DFT results

near-interface Si dangling bond with three Si back-bonds at HfSiO4/Si(001), 0.6 Å into the Si from interface 1, the upper (001) face of Si against HfSiO4, total charge 0, reaction: Si• + HF → Si-F + H / r²SCAN (remark: one path at one site in one model; the released atom ends up bonded, not free; more than one step, with one saddle converged; not checked against measurements) / Ea (forward): 1.24 eV / reverse energy barrier: 0.49 eV
non-defect O atom near the interface of a-In2O3 with an a-HfO2 overlayer, 3.7 Å into the amorphous In2O3 from interface 1, total charge +1, reaction: O-H → H on another O, sought towards the channel's middle / HSE06 (remark: one path at one site in one model; not checked against measurements) / Ea (forward): 0.14 eV / reverse energy barrier: 0.57 eV / ΔE_rxn: -0.43 eV
a C dangling bond (backed by three Si) near the interface of SiO2 on the polar faces of 4H-SiC, 0.8 Å into the 4H-SiC from interface 2, the C face, (000-1), of 4H-SiC against SiO2, total charge 0, reaction: C-H + HF → C-F + H2 / r²SCAN (remark: one path at one site in one model; not checked against measurements) / Ea (forward): 5.24 eV / reverse energy barrier: 3.02 eV / ΔE_rxn: 2.21 eV
regular Al-O bond near the interface of Al2O3 on Al0.25Ga0.75N(0001), 1.6 Å into the amorphous Al2O3 from interface 1, the Ga face, (0001), of Al0.25Ga0.75N against Al2O3, total charge 0, reaction: among the atoms of Al-O + HF, a step that breaks O-Al, Al-F, O-H and Al-F and forms O-H, O-Al, Al-F and Al-F / HSE06 (remark: one path at one site in one model; a more direct path may be much lower; not checked against measurements) / Ea (forward): 2.43 eV / reverse energy barrier: 0.35 eV
near-interface regular oxygen atom, a-SiO2 on a-InGaZnO4, model no. 2, 2.1 Å into the amorphous InGaZnO4 from interface 2, total charge +1, reaction: O-H → H on another O, sought towards the channel's middle / HSE06 (remark: one path at one site in one model; an end point may not be fully relaxed; the reactants have a lower arrangement; not checked against measurements) / Ea (forward): 0.67 eV / ΔE_rxn: -1.02 eV
near-interface V_O, SiO2 on Si-strained Si0.75Ge0.25(001), 0.9 Å into the Si0.75Ge0.25 from interface 1, total charge 0, reaction: Si-Si + H2 → Si-H + H-Si / HSE06 (remark: one path at one site in one model; the reactants have a lower arrangement; not checked against measurements) / Ea (forward): 1.47 eV / ΔE_rxn: -0.59 eV
near-interface O vacancy in SiO2/Si(001), 0.0 Å into the Si from interface 1, total charge 0, reaction: Si-Si + H2O → Si-OH + H-Si / r²SCAN+rVV10 (remark: one path at one site in one model; may include a change elsewhere in the stack; an end point may not be fully relaxed; not checked against measurements) / Ea (forward): 2.16 eV / reverse energy barrier: 2.29 eV / ΔE_rxn: -0.14 eV
a regular In-O bond near the interface of amorphous Al2O3 on amorphous In3GaZn2O8, 1.7 Å into the amorphous In3GaZn2O8 from interface 1, total charge 0, reaction: In-O + H2 → In-H + H-O / RPBE (remark: one path at one site in one model; may include a change elsewhere in the stack; no saddle lies above both ends; not checked against measurements) / Ea (forward): 0.57 eV
regular Al-O bond near the interface of Al2O3 on Ga-terminated GaAs(001), 1.2 Å into the amorphous Al2O3 from interface 1, the upper cation-terminated (001) face of GaAs against Al2O3, total charge 0, reaction: Al-O + HF → Al-F + H-O / HISS (remark: one path at one site in one model; the bonds that change differ from those named; may include a change elsewhere in the stack; the start is hardly a minimum; not checked against measurements) / Ea (forward): 0.02 eV / ΔE_rxn: -1.76 eV
In dangling-bond defect (two In–P back bonds, one In–O) in the interfacial region of HfO2 on In-terminated InP(001), 0.9 Å into the InP from interface 2, the lower cation-terminated (001) face of InP against HfO2, total charge 0, reaction: In• + H2 → In-H + H / LC-ωPBE (remark: one path at one site in one model; the dangling bond's spin starts on another atom; the released atom ends up bonded, not free; not checked against measurements) / Ea (forward): 1.96 eV / reverse energy barrier: 1.11 eV / ΔE_rxn: 0.85 eV
Ga DB backed by three N atoms near the GaN(1-100)/SiO2 interface, 0.7 Å into the GaN from interface 2, total charge 0, reaction: Ga• + H2 → Ga-H + H / HSE06 (remark: one path at one site in one model; a doubtful saddle; no saddle lies above both ends; not checked against measurements) / Ea (forward): 1.20 eV / reverse energy barrier: 0.00 eV
O-vacancy defect near the interface of an amorphous Al2O3 film on amorphous InGa3Zn2O8, 5.2 Å into the amorphous Al2O3 from interface 1, total charge +2, reaction: H in the O vacancy + H on a nearby anion → the vacancy + H2 / HSE06 (remark: one path at one site in one model; the H2 is bound to the site; the reactants have a lower arrangement; not checked against measurements) / Ea (forward): 1.14 eV
an O vacancy near the interface of amorphous HfO2 on amorphous In3GaZn2O8, 0.1 Å into the amorphous HfO2 from interface 1, total charge +1, reaction: H in the O vacancy → the vacancy + H on a nearby anion / HISS (remark: one path at one site in one model; not checked against measurements) / Ea (forward): 1.53 eV
germanium dangling bond with two O back-bonds and one Ge back-bond near the GeO2/Ge(001) interface (model no. 2), 1.1 Å into the amorphous GeO2 from interface 1, total charge 0, reaction: Ge• + H2O → Ge-OH + H / HSE06 (remark: one path at one site in one model; the released atom ends up bonded, not free; an end point may not be fully relaxed; may include a change elsewhere in the stack; more than one step, with one saddle converged; the path dips below its start; not checked against measurements) / Ea (forward): 1.49 eV
unsaturated bond on a Ga atom bonded to three N atoms, close to the interface of Si3N4 on the polar faces of GaN, 0.6 Å into the GaN from interface 1, the Ga face, (0001), of GaN against Si3N4, total charge 0, reaction: Ga-H + H′2 → Ga-H′ + HH′ / HISS (remark: one path at one site in one model; not checked against measurements) / Ea (forward): 1.15 eV / reverse energy barrier: 1.15 eV / ΔE_rxn: 0.00 eV
ordinary Al–O bond in the vicinity of the interface of amorphous HfO2 on amorphous Al2O3, 0.3 Å into the amorphous Al2O3 from interface 2, total charge 0, reaction: among the atoms of Al-O + H2, a step that breaks H-H and forms Hf-H, Hf-H and O-H / HISS (remark: one path at one site in one model; a more direct path may be much lower; not checked against measurements) / Ea (forward): 1.42 eV / reverse energy barrier: 0.60 eV
Si DB with Si_2O backbonding near the interface of Hf0.5Zr0.5O2/SiO2/Si(001), 0.6 Å into the Si from interface 1, the upper (001) face of Si against SiO2, total charge 0, reaction: Si• + H2 → Si-H + H / r²SCAN (remark: one path at one site in one model; the released atom ends up bonded, not free; the same calculation in HSE06 missed its lab check) / Ea (forward): 0.83 eV / reverse energy barrier: 0.69 eV / ΔE_rxn: 0.13 eV
ordinary Al–O bond in the vicinity of the interface of amorphous Al2O3 on amorphous InGaZn4O7, 2.9 Å into the amorphous Al2O3 from interface 1, total charge 0, reaction: Al-O + H2 → Al-H + H-O / HISS (remark: one path at one site in one model; the reactants have a lower arrangement; not checked against measurements) / Ea (forward): 0.08 eV / ΔE_rxn: -0.11 eV
near-interface Ge dangling bond with three Ge back-bonds at HfO2/Ge(001), 0.7 Å into the Ge from interface 2, the lower (001) face of Ge against HfO2, total charge 0, reaction: Ge• + H2 → Ge-H + H / r²SCAN+rVV10 (remark: one path at one site in one model; the released atom ends up bonded, not free; an end point may not be fully relaxed; more than one step, with one saddle converged; not checked against measurements) / Ea (forward): 0.87 eV
Si4O5N2 on Si(001), Si dangling bond (backed by three Si, a model of the Pb1 centre) near the interface, 1.0 Å into the Si from interface 2, total charge +1, reaction: Si-H + H on an anion → bare Si + H2 / HSE06 (remark: one path at one site in one model; the H2 is bound to the site; this method missed its lab check) / Ea (forward): 0.55 eV / reverse energy barrier: 0.11 eV / ΔE_rxn: 0.44 eV
an N dangling bond (backed by two Si and one Ga) near the interface of Si3N4 on the polar faces of Al0.25Ga0.75N, 1.4 Å into the amorphous Si3N4 from interface 1, the metal face, (0001), of Al0.25Ga0.75N against Si3N4, total charge 0, reaction: N• + H2 → N-H + H / LC-ωPBE (remark: one path at one site in one model; the dangling bond's spin starts on another atom; an end point may not be fully relaxed; not checked against measurements) / Ea (forward): 0.70 eV / reverse energy barrier: 0.81 eV / ΔE_rxn: -0.12 eV
a Si dangling bond (backed by two N and one O) near the interface of Si2N2O on Si(001), 3.5 Å into the amorphous Si2N2O from interface 1, total charge 0, reaction: Si• + HCl → Si-Cl + H / r²SCAN (remark: one path at one site in one model; an end point may not be fully relaxed; more than one step, with one saddle converged; the path dips below its start; not checked against measurements) / Ea (forward): 0.29 eV
an O vacancy near the interface of amorphous ZrO2 on amorphous SiO2, 1.2 Å into the amorphous ZrO2 from interface 1, total charge 0, reaction: the O vacancy + H2 → 2 H on its cations / r²SCAN+rVV10 (remark: one path at one site in one model; the bonds that change differ from those named; the H2 is bound to the site; may include a change elsewhere in the stack; not checked against measurements) / Ea (forward): 0.07 eV / reverse energy barrier: 1.64 eV / ΔE_rxn: -1.57 eV
an O vacancy near the interface of amorphous HfO2 on monolayer WS2, 3.2 Å into the amorphous HfO2 from interface 1, total charge +1, reaction: H in the O vacancy → the vacancy + H on a nearby anion / HISS (remark: one path at one site in one model; not checked against measurements) / Ea (forward): 2.64 eV